Computed values

| formula | symmetry | method | remark | energy of mixing ΔE_mix (reference states: Sn4SSe2Te and Ge4SSe2Te, both in space group P4mm) [meV atom⁻¹] |
|---|---|---|---|---|
| SnGe7S2Se4Te2 | I4mm | r²SCAN | doubtful: it includes the strain energy of another functional's geometry | -3.801 |